DFT results

Q: What does LAK on r2SCAN geometries give for As-doped 3C-SiC (F-43m) with 3.7% of the C sites substituted (1.8×10²¹ cm⁻³) (neutral dopants on a regular lattice, r2SCAN cell of the dopant-free crystal, SOC off) (remark: not checked against measurements)?
A: The dopant scattering strength for electrons 0.89 eV from the band edge at scattering vector 0.96 Å⁻¹, as rms matrix element times cell volume is 84 eV Å³.

Task: estimate the DFT (PBEsol) result for the Cu_6 cluster on the clean wurtzite ZnO(10$\bar{1}$0) surface (lowest-energy geometry found, no chemical reaction with the support) (remark: the same calculation in r2SCAN+rVV10 missed its lab check).
Answer: average adatom–adatom binding energy per atom of the cluster, isolated-adatom reference (positive = attractive) 1.07 eV, single-atom removal energy, referenced to an isolated adatom on the surface 1.47 eV, E/atom above the bulk metal 1.08 eV, E$_{bind}$ per atom, free-atom reference (positive = stable) 2.99 eV, energy to split into supported clusters of 4 and 2 atoms 1.45 eV and energy to split into supported clusters of 3 and 3 atoms 1.55 eV